crystal	symmetry	system	functional	remark	result	experiment
Ag<sub>2</sub>Al	C2/c	-	DFT-PBEsol	-	density 8.351 g/cm³; mean distance to the nearest neighbour 2.767 Å; lattice constant a 8.390 Å; lattice constant b 4.983 Å; lattice constant c 5.466 Å; β of the conventional cell 122.4 °	Ag2Al (Mg type (hP2), P63/mmc): density 8.12 g/cm³
stannite-type Cu<sub>2</sub>CdSiTe<sub>4</sub>	-	+1% equibiaxial strain in (001)	B3LYP+SOC	without LO-TO splitting	highest zone-center phonon frequency 336 cm⁻¹	-